Simulation summary

Compound	System	Theory	Remark	Result
CoCp(CO)2 adsorbed on fluorinated monoclinic HfO2(001), with 7.6 bridging F per nm²	coverage 0.95 per nm², intact	r2SCAN+rVV10	one of several forms of this termination; the surface is metastable, as it has a lower form	substrate deformation energy E_def,sub 0.21 eV; energy cost of distorting the adsorbate from its free geometry to its adsorbed geometry 0.06 eV; interaction energy between the deformed adsorbate and the deformed surface -1.35 eV; nonlocal vdW term of the adsorption energy -0.51 eV
HCOOH on F-functionalized α-cristobalite SiO2(101) (4.9 F per nm²)	coverage 0.61 per nm², intact	r2SCAN+rVV10	-	substrate deformation energy E_def,sub 0.05 eV; energy cost of distorting the adsorbate from its free geometry to its adsorbed geometry 0.01 eV; interaction energy between the deformed adsorbate and the deformed surface -0.53 eV; nonlocal vdW term of the adsorption energy -0.16 eV; adsorption ΔZPE 0.04 eV; highest harmonic wavenumber of the adsorbate 3648 cm⁻¹
CF2 adsorbed on Si(100)-(2×1), with one H on each dimer atom	coverage 0.85 per nm², intact	r2SCAN+rVV10	at best metastable, as a reacted form is lower in r2SCAN+rVV10	substrate deformation energy E_def,sub 0.01 eV; energy cost of distorting the adsorbate from its free geometry to its adsorbed geometry 0.00 eV; interaction energy between the deformed adsorbate and the deformed surface -0.21 eV; nonlocal vdW term of the adsorption energy -0.13 eV; adsorption ΔZPE 0.02 eV; highest harmonic wavenumber of the adsorbate 1203 cm⁻¹
EtNH2 adsorbed on fluorinated α-Al2O3(0001), with 15.3 bridging F per nm²	coverage 0.73 per nm², intact	r2SCAN+rVV10	-	substrate deformation energy E_def,sub 0.05 eV; energy cost of distorting the adsorbate from its free geometry to its adsorbed geometry 0.00 eV; interaction energy between the deformed adsorbate and the deformed surface -0.37 eV; nonlocal vdW term of the adsorption energy -0.19 eV
ZrCp(NMe2)3 adsorbed on TiN(111), with a full layer of O in the places of the next N	coverage 0.68 per nm², intact	r2SCAN+rVV10	an idealized termination; a bond of the surface opens	substrate deformation energy E_def,sub 1.48 eV; energy cost of distorting the adsorbate from its free geometry to its adsorbed geometry 0.76 eV; interaction energy between the deformed adsorbate and the deformed surface -4.34 eV; nonlocal vdW term of the adsorption energy -0.74 eV
tBuCOOH adsorbed on hydroxylated anatase TiO2(001), with 4.7 terminal OH per nm²	coverage 0.78 per nm², intact	r2SCAN+rVV10	the real surface's reconstruction is left out	substrate deformation energy E_def,sub 0.42 eV; energy cost of distorting the adsorbate from its free geometry to its adsorbed geometry 0.15 eV; interaction energy between the deformed adsorbate and the deformed surface -1.64 eV; nonlocal vdW term of the adsorption energy -0.27 eV